Simulation summary

TaNbN2 (Imm2) by HSE06 => calculated band gap 0.85 eV
Ga$_5$AlN$_6$ (Cm), pressurized to 7.5 GPa by PBE => calculated band gap 2.33 eV
BaCdSb$_2$ (I4/mmm), -3% biaxial strain parallel to (001) by PBEsol => lattice parameter a 4.390 Å, lattice parameter c 24.66 Å, mass per unit volume 6.894 g cm⁻³, average nearest-neighbor distance ⟨d$_{NN}$⟩ 3.090 Å, minimum first-shell distance around Ba 3.461 Å, largest Ba–ligand distance in the first coordination shell 4.067 Å; vs measured: unstrained BaCdSb2 (SrZnBi2 type, I4/mmm): a = 4.558, c = 24.16 Å (single crystal, X-ray diffraction), density = 6.56 g/cm³ (single crystal, X-ray density, X-ray diffraction)
InGa2P3 (I-4m2) by r²SCAN => modulus of rigidity (Hill average) 46.71 GPa, VRH Young's modulus 117.4 GPa, elastic constant C$_{11}$ 149.2 GPa, elastic constant C$_{12}$ 31.94 GPa, elastic constant C$_{13}$ 58.67 GPa